At the DFT (r2SCAN) level, Hf3ZnAl3 (C2/m, No. 12) shows a ΔEf of -0.4 eV/atom.
At the DFT (r2SCAN) level, Na2Tl7 (P-31m) shows a real part of the dielectric constant at a wavelength of 633 nm of -20 and a dielectric loss factor ε″ at 633 nm wavelength of 16.
At the r2SCAN+rVV10 level, ordered Ba0.5Sr0.5AuAs (P-3m1, No. 164) shows a reflectance (λ = 450 nm) of 45 %, a reflectance (λ = 550 nm) of 44 %, a reflectance (λ = 633 nm) of 41 % and a reflectance (λ = 650 nm) of 40 %.
At the DFT (r2SCAN) level, Sc8PtGa2 (C2/m, No. 12) shows a reflectance (λ = 450 nm) of 44 %, a reflectance (λ = 550 nm) of 51 %, a reflectance (λ = 633 nm) of 56 % and a reflectance (λ = 650 nm) of 57 %.
At the hybrid DFT (HSE06) level, CaCu(CO3)2 (P-1) shows a calculated direct band gap of 4.09 eV.
At the DFT (r2SCAN) level, Sc2RuGe (P4/mmm, No. 123) shows an average volume per atom of 17 Å³ per atom.
At the r2SCAN+rVV10 level, C3H11AlOSi (C2/c, No. 15) shows a density of 1.15 g/cm3.
According to DFT (r2SCAN), PtAu2In4 (P-1) has a Fermi-level density of states of 0.38 per eV per atom.
At the DFT (r2SCAN) level, MgTi2O2(PO4)2 (Fdd2, No. 43) shows a number of 3d electrons per titanium atom in filled states of 2.0, a VBM-referenced center of mass of the occupied Ti 3d partial DOS of -3.19 eV, a number of 3p electrons per phosphorus atom in filled states of 1.0, a VBM-referenced center of mass of the occupied P 3p partial DOS of -5.19 eV, a number of 2p electrons per oxygen atom in filled states of 5.0 and a VBM-referenced center of mass of the occupied O 2p partial DOS of -2.71 eV.
According to DFT (r2SCAN), Sr2AlSnS5 (Cmc21, No. 36) has a Fermi-level density of states of 0.30 per eV per atom.
According to r2SCAN+rVV10, SmHoBr3 (C2/m, No. 12) has a shortest Ho–Br bond length of 2.87 Å and a shortest Sm–Br bond length of 2.88 Å.
At the DFT (r2SCAN) level, Co3Zn5 (Cmmm, No. 65) shows an average imaginary part of the interband relative permittivity (800–2500 nm) of 20.
At the DFT (r2SCAN) level, CrRh2Zn (Fm-3m) shows a wavelength of the reflectance dip of 390 nm and a reflectance at the dip minimum of 54 %.
At the hybrid DFT (HSE06) level, Cs2AsTe3 (P21/c, No. 14) shows a calculated Eg of 1.4 eV.
At the r2SCAN+U+rVV10 level, KCaFeBr5 (C2/c, No. 15) shows a magnitude of e²qQ/h at the Ca site of 2.35 MHz, a Ca NQR frequency ν_NQR (highest line) of 0.500 MHz, an electric field gradient (EFG) Vzz at iron nuclei of 18.5 ×10²¹ V/m² and an iron electric field gradient (EFG) asymmetry parameter of 0.10.
At the DFT (r2SCAN) level, BaAu6Ge3 (R3, No. 146) shows a real part of the dielectric constant at a wavelength of 633 nm of -2.1 and a dielectric loss factor ε″ at 633 nm wavelength of 25.
At the DFT (r2SCAN) level, La2PdGe3 (Pmm2, No. 25) shows a free-carrier plasma energy without interband screening of 2.89 eV, a lowest of the three principal unscreened plasma energies of 2.34 eV, an energy of the lowest plasmon mode of 13.27 eV, an opaque-surface solar absorptance α_sol of 48 %, a luminous transmittance of a 10 nm thick film of 25 % and a width of the photon-energy range with hyperbolic dispersion of 0.00 eV.
According to DFT (r2SCAN), Sc3Mg2Pd3 (P63/mcm, No. 193) has a ΔEf of -0.7 eV/atom.
At the DFT (r2SCAN) level, Ca2YPt9 (R-3m, No. 166) shows an average volume per atom of 18 Å³ per atom.
According to DFT (r2SCAN), FeRhSb4 (P-1, No. 2) has an average volume per atom of 22 Å³ per atom.
According to DFT (r2SCAN), SrPdGa6 (P4/mmm, No. 123) has a ΔEf of -0.5 eV/atom.
At the DFT (r2SCAN) level, Nb3SiB (Cmcm, No. 63) shows an imaginary part of the dielectric constant due to interband transitions at 0.5 eV of 56, an imaginary part of the dielectric constant due to interband transitions at 0.75 eV of 44, an imaginary part of the dielectric constant due to interband transitions at 1 eV of 42, an imaginary part of the dielectric constant due to interband transitions at 1.25 eV of 34, an imaginary part of the dielectric constant due to interband transitions at 1.5 eV of 27 and an imaginary part of the dielectric constant due to interband transitions at 2 eV of 21.
According to DFT (r2SCAN), LaCoN3 (Cmmm, No. 65) has a number of 2p electrons per nitrogen atom in filled states of 3.6 and a nitrogen 2p band centre (filled states only, Fermi level at zero) of -4.94 eV.
At the DFT (r2SCAN) level, Y2IrCuC (P4/mmm, No. 123) shows a PDOS(EF) of yttrium 4d orbitals per eV per atom of Y of 0.35, a PDOS(EF) of iridium 5d orbitals per eV per atom of Ir of 0.20, a PDOS(EF) of copper 3d orbitals per eV per atom of Cu of 0.054 and a PDOS(EF) of carbon 2p orbitals per eV per atom of C of 0.067.